DFT results

Na$_2$PdH$_6$ (Fm-3m, no. 225)
functional: r²SCAN+rVV10
net moment: 0.00 μB/atom

Mg$_2$PdO$_4$ (Cmmm, no. 65)
functional: r²SCAN+rVV10
net moment: 0.00 μB/atom

BaPdCu (P-6m2, no. 187)
functional: DFT-LDA
net moment: 0.00 μB/atom

RbCuTeS$_3$ (P2$_1$3, no. 198)
functional: r²SCAN+rVV10
net moment: 0.00 μB/atom

ordered Cu$_2$Mg$_{0.5}$Zn$_{0.5}$GeO$_4$ (P2/m, no. 10)
functional: GGA-PBEsol
net moment: 0.00 μB/atom

LiNbMoO$_6$ (R3, no. 146)
functional: r²SCANh
net moment: 0.00 μB/atom

Cs6ZnTl6Ge6 (R-3)
functional: GGA-PBEsol
net moment: 0.00 μB/atom

BaCu$_2$GeO$_4$ (I4$_1$/acd, no. 142)
functional: r²SCAN+U
net moment: 0.00 μB/atom

NiS$_2$ (P-3m1, no. 164)
functional: r²SCAN+rVV10
net moment: 0.00 μB/atom

Ti$_2$Nb$_3$MoC$_6$ (C2/m, no. 12)
functional: r²SCAN
net moment: 0.00 μB/atom

Y$_2$AsSe (P4/mmm, no. 123)
functional: r²SCAN+rVV10
net moment: 0.00 μB/atom

TiReAl$_2$ (Fm-3m, no. 225)
functional: r²SCAN
net moment: 0.00 μB/atom

MgGeTeO$_6$ (P4$_2$nm, no. 102)
functional: HSE
net moment: 0.00 μB/atom

MgSnTeO$_6$ (P312, no. 149)
functional: r²SCAN
net moment: 0.00 μB/atom

SiC$_3$ (Pnma, no. 62)
functional: r²SCAN
net moment: 0.00 μB/atom

CdPd$_{15}$Pt$_{18}$Se$_{30}$ (P-43m, no. 215)
functional: r²SCAN
net moment: 0.00 μB/atom